First-principles data

Calculations on NbNi<sub>3</sub> [Pmmn] with DFT (r2SCAN) yield a calculated band gap of 0.00 eV.
Calculations on Zn<sub>2</sub>Si<sub>2</sub>Bi<sub>3</sub>P [P1] with PET-OMat-S+D3(BJ) (machine-learned potential) yield a volume of 27.0 Å³ per atom.
Calculations on P incorporated on the Ge sublattice (P<sub>Ge</sub>) in half-Heusler VCoGe (1-in-8 replacement) with DFT (r2SCAN) yield a lattice constant a of 5.452 Å, a mean distance from the doped site to its 4 nearest neighbours of 2.270 Å and a change in volume per atom of -0.896 %.
With hybrid DFT (HSE06), we obtain for a SrLaAg<sub>2</sub>Ge<sub>2</sub>(11-20) slab [P-3m1] (6.8 Å thick layer) a density of states within about 0.2 eV of the Fermi level of 0.554 states/eV per atom.
Calculations on AuAg<sub>4</sub> [I4/m] with rMGGAC yield a density of states within about 0.2 eV of the Fermi level of 0.254 states/eV per atom.
Calculations on a neutral In monovacancy (VIn) in InAlI<sub>4</sub> [P2<sub>1</sub>/m] (24-atom host supercell) with r2SCAN+rVV10 yield a net spin moment of the cell of 1 μB and a largest spin moment on one atom of 0.337 μB.
Calculations on a FeRhCoGa(110) slab [F-43m] (4.1 Å thick layer) with DFT (r2SCAN) yield a magnetic moment of 1.34 μB per atom.
Calculations on V<sub>7</sub>Ru [Im-3m] with optB88-vdW yield a density of states within about 0.4 eV of the Fermi level of 1.333 states/eV per atom.
Calculations on a CaCoF<sub>4</sub>(101) slab [I4<sub>1</sub>/a] (9.4 Å thick layer) with DFT (r2SCAN) yield a magnetic moment of 0.50 μB per atom.
Calculations on neutral antisite Nb on the Ga sublattice (NbGa) in Ba<sub>2</sub>GaNbO<sub>6</sub> [P4/mmm] (40-atom host supercell) with hybrid DFT (HSE06) yield a calculated widest gap near the Fermi level of 2.363 eV and a calculated gap between filled and empty levels of 0.000 eV.
With DFT-LDA, we obtain for a rock-salt gallium telluride(001) slab [Fm-3m] (11.6 Å thick layer) a work function of 4.75 eV.
With DFT (r2SCAN), we obtain for an AgCuF<sub>6</sub>(11-20) slab [R-3] (7.9 Å thick layer) a calculated smallest direct gap of 0.158 eV.
With hybrid DFT (HSE06), we obtain for a RbO<sub>4</sub>Br(100) slab [Pnma] (14.1 Å thick layer) a surface energy of 0.16 J/m².
Calculations on a RbLaSe<sub>2</sub>(11-20) slab [R-3m] (17.6 Å thick layer) with hybrid DFT (HSE06) yield an ionization energy of 4.77 eV.
Calculations on a Nb<sub>2</sub>FeGa<sub>3</sub>(10-10) slab [P6<sub>3</sub>/mmc] (4.4 Å thick layer) with SOGGA yield a work function of 4.05 eV.
Calculations on Hg incorporated on the Ga sublattice (HgGa) in full-Heusler FeCo<sub>2</sub>Ga (1-in-8 replacement) with PBEsol+DMFT yield a largest lasting moment of a d shell in the paramagnet of 2.588 μB and a largest instantaneous moment of a d shell of 2.788 μB.
Calculations on a sheet of HfZrS2Se2 with DFT (r2SCAN) yield a lattice constant a of 3.734 Å, a lattice constant b of 12.92 Å and a height between the outermost atoms of 3.021 Å.
With hybrid DFT (HSE06), we obtain for a neutral O interstitial in KMgAuSe2 [P2/c] (30-atom cell, from the pure elements) (remark: doubtful: it includes the strain energy of another functional's geometry) a formation energy of -0.86 eV.
Calculations on MnFeAl [P4/nmm] with DFT (r2SCAN) (remark: doubtful) yield a volume of 13.3 Å³ per atom.
Calculations on As incorporated on the S sublattice (AsS) in Ag<sub>2</sub>CuSnS<sub>4</sub> [I-4] (As doping level: 25%) with DFT (r2SCAN) yield a density of states within about 0.4 eV of the Fermi level of 0.513 states/eV per atom.
With PET-OMat-S (machine-learned potential), we obtain for Ir<sub>3</sub>Co<sub>4</sub> [I4/mmm] a shear modulus (Hill average) of 139.1 GPa, a Young's modulus (Hill average) of 343.0 GPa, an elastic constant C11 of 423.2 GPa, an elastic constant C12 of 81.97 GPa, an elastic constant C13 of 155.7 GPa and an elastic constant C33 of 299.6 GPa.
With HSE12s, we obtain for the (010) surface of MgZn3O4 [Cmcm] (7.8 Å film) an ionization energy of 5.15 eV.
Calculations on a neutral Sc vacancy (next to 3 Ga and 4 Si) in Sc4Ga3Si [Pmm2] (32-atom cell) with DFT (r2SCAN) yield a mean outward shift of the defect site's first shell of neighbours of 0.012 Å and a largest shift of a host atom of 0.083 Å.
Calculations on CsReF<sub>6</sub> [R-3] with hybrid DFT (HSE06) yield a calculated widest gap near the Fermi level of 3.344 eV, a calculated gap between filled and empty levels of 1.881 eV and a largest spin moment on one atom of 1.719 μB.
Calculations on Hf incorporated on the In sublattice (HfIn) in delafossite copper indium oxide (1-in-7 replacement) with hybrid DFT (HSE06) yield a calculated widest gap near the Fermi level of 1.524 eV and a calculated gap between filled and empty levels of 0.000 eV.
Calculations on a Ni<sub>2</sub>SnAs(001) slab [Pmmn] (19.5 Å thick layer) with r2SCAN+rVV10 yield a work function of 4.56 eV.
Calculations on the (11-20) surface of Cd4HgSe5 [R3m] (4.3 Å film) with DFT (PBEsol) yield an electron affinity of 3.93 eV.
With DFT (r2SCAN), we obtain for P incorporated on the S sublattice (PS) (site 3 of 6) in Bi<sub>3</sub>InS<sub>6</sub> [Cm] (1-in-18 replacement) a calculated widest gap near the Fermi level of 0.930 eV and a calculated gap between filled and empty levels of 0.000 eV.
With MACE-MPA-0 (machine-learned potential), we obtain for VRuNiGa [I-4m2] an elastic constant C44 of 84.29 GPa and a Poisson's ratio (Hill average) of 0.361.
Calculations on a neutral Sb monovacancy (VSb) (next to 1 Hf, 2 Mo and 3 Sb) in HfMoSb<sub>4</sub> [Cm] (48-atom host supercell) with hybrid DFT (HSE06) yield a calculated gap between filled and empty levels of 0.000 eV.
Calculations on Cl substituting for S (next to 2 Hf and 1 Zr) in HfZr2S3Te3 [P1] (1 in 12) with r2SCAN+D3(BJ) yield a density of states within about 0.4 eV of the Fermi level of 0.240 states/eV per atom.
Calculations on a neutral Hf-on-Nb antisite (site 2 of 5) in HfNb11 [C2/m] (36-atom cell) with DFT (PBEsol) yield a density of states within about 0.4 eV of the Fermi level of 1.393 states/eV per atom.